Compound, Space group, Method, Result
In2Al3GaP3As3, P1, DFT-r2SCAN, mean interatomic distance between aluminum and its 4 nearest neighbouring atoms 2.431 angstrom
triclinic ordered Al1.5In0.5Se5, "P1, triclinic", HSE06+D3, mean interatomic distance between aluminum and its 4 nearest neighbouring atoms 2.426 angstrom
orthorhombic ordered Al0.2In0.8P0.6Sb0.4, "Imm2, orthorhombic", DFT-r2SCAN, mean interatomic distance between aluminum and its 4 nearest neighbouring atoms 2.435 angstrom
monoclinic ordered LaZnAl0.25In0.75, "Pm, monoclinic", DFT-r2SCAN, mean interatomic distance between aluminum and its 4 nearest neighbouring atoms 2.801 angstrom; mean interatomic distance between indium and its 4 nearest neighbouring atoms 2.871 angstrom
monoclinic ordered Sc0.25Ga0.25Al0.25In0.25N, "Pm, monoclinic", DFT-r2SCAN, mean interatomic distance between aluminum and its 4 nearest neighbouring atoms 1.947 angstrom; mean interatomic distance between indium and its 4 nearest neighbouring atoms 2.119 angstrom
triclinic ordered AgZnAl0.5Ga0.5Se3, "P1, triclinic", DFT-HSE06, mean interatomic distance between aluminum and its 4 nearest neighbouring atoms 2.414 angstrom
monoclinic ordered In0.2Ga0.2Al0.6Sb, "Cm, monoclinic", DFT-r2SCAN, mean interatomic distance between aluminum and its 4 nearest neighbouring atoms 2.683 angstrom
orthorhombic ordered In0.6Al0.2Ga0.2P, "C222_1, orthorhombic", DFT-HSE06, mean interatomic distance between aluminum and its 4 nearest neighbouring atoms 2.400 angstrom